Formula, Case, Method, Remark, Result
amorphous InGaZnO4 (cooled at 3 K/ps), "O atom (of a hydroxyl; neighbours Zn at 1.97 Å (which has 4 O), In at 2.12 Å (6 O); H at 0.971 Å; 0.97 Å from the defect) at interstitial H (charge +1; as a hydroxyl; nearest metals Zn at 2.4 Å, In at 2.7 Å, Zn at 2.9 Å, Ga at 3.0 Å and Zn at 3.0 Å)", r²SCAN, "such values missed their lab check; a learned potential made the glass; includes a lasting rearrangement of the glass; the sign means little, as η is near 1", ¹⁷O quadrupole coupling C_Q (eQV_zz/h) 6.64 MHz; ηQ 0.88
amorphous phase of In-Ga-Zn-O with 1:3:2 cation stoichiometry, "O atom (bonded to 2 In and 1 Ga; 3.38 Å from the defect) at interstitial H (charge +1; as a hydroxyl; nearest metals Ga at 2.5 Å, Ga at 2.6 Å, In at 2.9 Å, In at 3.3 Å and Zn at 3.5 Å)", LAK on r2SCAN geometries, such values missed their lab check; a learned potential made the glass, ¹⁷O quadrupole coupling C_Q (eQV_zz/h) 4.61 MHz
amorphous phase of In-Ga-Zn-O with 4:2:3 cation stoichiometry, "O atom (bonded to 4 In; 2.56 Å from the defect) at interstitial H (charge -1; as a hydroxyl; nearest metals Zn at 2.5 Å, In at 2.7 Å, In at 2.7 Å, In at 2.9 Å and Ga at 3.1 Å)", LAK on r2SCAN geometries, "such values missed their lab check; a learned potential made the glass; it may ionize in a larger cell; metals trap two of the electrons, and in HSE06 such forms are almost never as stable as charge +1", ¹⁷O quadrupole coupling C_Q (eQV_zz/h) -2.16 MHz
amorphous form of In2O3, "O atom (bonded to 4 In; 2.98 Å from the defect) (the higher in coupling of 2 such) at an O vacancy holding one H (charge +1; as H on metal; the missing O was bonded to 3 In; nearest metals In at 2.3 Å, In at 2.7 Å, In at 2.8 Å, In at 2.8 Å and In at 3.6 Å)", LAK on r2SCAN geometries, such values missed their lab check; a learned potential made the glass, ¹⁷O quadrupole coupling C_Q (eQV_zz/h) 2.65 MHz
amorphous Ga2O3, "O atom (bonded to 3 Ga; 3.74 Å from the defect) at an O vacancy (charge +2; the missing O was bonded to 3 Ga; nearest metals Ga at 1.9 Å, Ga at 2.1 Å, Ga at 2.3 Å, Ga at 3.0 Å and Ga at 3.1 Å)", r²SCAN, such values missed their lab check; a learned potential made the glass; includes a lasting rearrangement of the glass, ¹⁷O quadrupole coupling C_Q (eQV_zz/h) 5.29 MHz; ηQ 0.39